Simulation summary

We ran rev-vdW-DF2 on SiI2N(C(CH3)(NCH3))(CH3) adsorbed on Sc/Si-terminated ScSi(010) (axes c < a < b) (remark: the program warned about an electronic state; some starts fell apart, so it may be short-lived) and found that its shortest bond from adsorbate C to surface Sc is 2.25 Å, its shortest bond from adsorbate H to surface Sc is 2.29 Å, its shortest bond from adsorbate N to surface Sc is 2.15 Å, its shortest bond from adsorbate I to surface Sc is 2.93 Å, its longest C-N bond length within the adsorbate is 1.51 Å and its C-C bond length within the adsorbate is 1.50 Å.